Computed values

Q: What does RPBE//r2SCAN+rVV10 give for the reaction O-Zr(NMe2)3* + O3 → O-Zr(NMe2)2(NMeCH2-OOOH)* (oxidant's insertion; following O-H* + Zr(NMe2)4 → O-Zr(NMe2)3* + HNMe2; the grafted Zr is bonded to one O and one OH of the surface) on hydroxylated α-cristobalite SiO2(101) with 4.9 single silanols per nm² (1.63 nm² cell) (remark: not checked against measurements; a higher saddle may lie on the way; a lower path may exist; a spin crossing wasn't calculated; an electron probably moves on adsorption; its electronic state is in doubt; one determinant describes ozone poorly; other bonds change too; the starting surface has a lower form; the surface has already gained unpaired spins)?
A: The activation energy with respect to the adsorbed reactant is 0.74 eV.